According to G0W0 with spin-orbit coupling, Tl2HgS4 [I-4, #82] has a calculated electronic band gap of 1.14 eV.
According to r2SCAN+U, NiGe2O6 [P42/mnm] has a calculated electronic band gap of 0.37 eV.
According to r2SCAN+U+rVV10, CoSnWO6 [P-1, #2] has a ΔE_f of -1.95 eV per atom.
At the r²SCAN level, GaB [Im-3, #204] shows a ΔE_f of 0.15 eV per atom.
According to r2SCAN+U, Mn2FeWO6 [P1] has a volumetric mass density of 6.49 g/cm^3.
According to r²SCAN, Co2Al3Si [P4/nmm] has a ΔE_f of -0.24 eV per atom.
At the r2SCAN+rVV10 level, ordered NiSb0.5P0.5 [Pbcm, #57] shows a magnetic moment of 0.00 Bohr magnetons per atom.
According to r²SCAN, Zr4TaN4 [I4/m, #87] has a volumetric mass density of 8.58 g/cm^3, a decomposition energy (negative if stable) of 73 meV atom⁻¹, an E_coh of 7.21 eV per atom and an electronic density of states at the Fermi level N(E_F) of 0.28 per eV per atom.
At the r²SCAN level, Sr2TiReO6 [I4/m] shows a shear modulus G of 92 GPa and an elastic modulus of 238 GPa.
According to r²SCAN, ScInF6 [R-3, #148] has a magnetic moment of 0.00 Bohr magnetons per atom.
According to r²SCAN, MgZn3Al4O10 [Pmc21] (no spin) has a ΔE_f of -2.71 eV per atom.
According to r²SCAN, Zr3O2 [R3m, #160] has a volumetric mass density of 6.76 g/cm^3, a decomposition energy (negative if stable) of 31 meV atom⁻¹ and an E_coh of 6.87 eV per atom.
According to r²SCAN, AuIrO4 [C2/m, #12] has a volumetric mass density of 9.61 g/cm^3, a decomposition energy (negative if stable) of 54 meV atom⁻¹, an E_coh of 4.13 eV per atom and an electronic density of states at the Fermi level N(E_F) of 0.26 per eV per atom.
At the HSE level, TlRuO4 [P2_1/c, #14] shows a calculated minimum direct band gap of 1.76 eV and a volumetric mass density of 8.52 g/cm^3.
At the r2SCAN+rVV10 level, Bi2IrTe5 [R-3m, #166] shows a volumetric mass density of 8.61 g/cm^3, a decomposition energy (negative if stable) of 70 meV atom⁻¹, an E_coh of 3.38 eV per atom and an electronic density of states at the Fermi level N(E_F) of 0.23 per eV per atom.
At the r²SCAN level, CaPt3O6 [Cmmm, #65] shows an average volume per atom of 11.9 Å³ per atom.